ruthenium iodide (RuI₃) in Pmmn; rev-vdW-DF2; shortest iodine-ruthenium distance 2.655 Å; minimum Ru-Ru distance 2.784 Å
a single Ag adatom on Si(100)-(2×1), with one H on each dimer atom; HSE06+D3(BJ)//r2SCAN+rVV10 (remark: the same calculation in r2SCAN+rVV10 missed its lab check on metal adatoms; it lies within the top layers, so is no ordinary adatom); E_ads (vs. isolated atom, negative = bound) -1.076 eV
low-density amorphous InGaZnO₄ (5.24 g/cm³), Ga atom (bonded to 4 O; 2.24 Å from the defect) at an O vacancy (charge +2; the missing O was bonded to 1 In and 2 Ga; nearest metals Ga at 1.9 Å, Ga at 2.2 Å, In at 2.7 Å, Ga at 3.2 Å and Zn at 3.5 Å); LAK on r2SCAN geometries (remark: such values missed their lab check; a learned potential made the glass); ⁷¹Ga C_Q 16.9 MHz
an As dangling bond (backed by two Ga) near the interface of Al2O3 on As-terminated GaAs(001), 0.7 Å into the GaAs from interface 1, the upper As-terminated (001) face of GaAs against Al2O3, total charge 0, reaction: among the atoms of As• + HF, a step that breaks As-As, O-Al and F-H and forms As-H, As-As and Al-F; HISS (remark: one path at one site in one model; an end point may not be fully relaxed; may include a change elsewhere in the stack; not checked against measurements); energy of the reaction-path starting point relative to the neutral dangling bond and HF at infinite separation -0.09 eV; reaction energy referenced to isolated reactants, with the products fully separated 0.20 eV
H/Cu(100) with 15.8 H atoms nm⁻² adsorbed on the originally clean surface, reaction 1/2 H2(g) → H(surface), cell area 1.01 nm²; rev-vdW-DF2//r2SCAN+rVV10 (remark: r2SCAN+rVV10 missed its lab check; a rebuilt layer, which a real surface needn't reach); integral reaction energy at this coverage, averaged from zero coverage -0.05 eV; mean reaction energy between 11.8 nm⁻² and this coverage 0.16 eV
β-Ga₂O₃, S atom occupying an O lattice site, energetically preferred configuration in each charge state; HSE06 (remark: not checked against measurements); Ω_rel for q = +2 with E_F at the valence-band maximum 10.9 Å3; Ω_rel for q = +2 with E_F at the conduction-band minimum 25.7 Å3; biaxial strain coefficient of the formation energy ((001) plane, tensile strain positive) in charge state +2, Fermi energy at the valence-band maximum -104 meV/%; formation energy change per unit tensile strain under [100] uniaxial stress, q = +2, E_F at the valence band maximum 37 meV/%
β-Si₃N₄(0001) with 6.0 OH/nm² and 6.0 NH/nm², H2 adsorbed on a full inhibitor layer of (dimethylamino)trimethylsilane (bound by SiMe3(NMe2) + H* → SiC3H9* + C2H7N; 2.0 per nm²), 1.50 nm² periodic slab, gas held at 10 Pa; transition-state theory on rev-vdW-DF2//r2SCAN+rVV10 (remark: r2SCAN+rVV10 missed its lab check on layers' densities and losses; the slab has a lower form); log10 of the equilibrium fractional coverage by the intact molecule at 250 °C, ignoring reactions -7.0
near-interface N vacancy in Si₂N₂O/Si(001), 0.2 Å into the Si from interface 1, total charge +1, reaction: the N vacancy + H2 → 2 H on its cations; HISS (remark: one path at one site in one model; not checked against measurements); forward barrier height 1.18 eV; E_a,rev 2.81 eV; reaction energy, ΔE -1.63 eV